| compound | system | functional | remark | common logarithm of the forward reaction rate coefficient (per second, from the adsorbed state) at 250 °C |
|---|---|---|---|---|
| amorphous HfO$_2$ surface with an OH density of 6.7 nm⁻² | reaction O-H* + Hf(NMe2)4 → O-Hf(NMe2)3* + HNMe2 (Hf(NMe2)4 = tetrakis(dimethylamido)hafnium) at a full inhibitor layer of dichlorodimethylsilane (bound by SiMe2Cl2 + H* → SiC2H6Cl* + HCl; 3.3 per nm²), cell footprint 1.19 nm², gas pressure set to 10 Pa | transition-state theory on ωB97M-V//r2SCAN+rVV10 | not checked against measurements; one patch of a glass that a learned potential made; with estimated vibrations | -17.3 |
| bare W(110) | reaction AlCl3 → AlCl2* + Cl* at a full inhibitor layer of aniline (bound by aniline → C6H6N* + ½ H2; 2.7 per nm²), 1.48 nm² cell, gas at 10 Pa | transition-state theory on optB88-vdW//r2SCAN+rVV10 | not checked against measurements; the inhibitors move aside, over an unknown barrier; with estimated vibrations | 2.4 |
| methyl-functionalized amorphous SiO$_2$ (model of SiOCH) with 2.8 Si-CH$_3$/nm² and 1.4 OH/nm² | reaction Ru(tmm)(CO)3 → Ru(tmm)(CO)2* + CO (Ru(tmm)(CO)3 = tricarbonyl(trimethylenemethane)ruthenium) at a full inhibitor layer of 1,3-diisopropylimidazol-2-ylidene (bound by IiPr + H* → C9H17N2*; 0.7 per nm²), cell footprint 1.45 nm², gas pressure set to 10 Pa | transition-state theory on rev-vdW-DF2//r2SCAN+rVV10 | not checked against measurements; from a constrained structure, not a true saddle; one patch of a glass that a learned potential made; the slab may have a lower form; with estimated vibrations | -12.2 |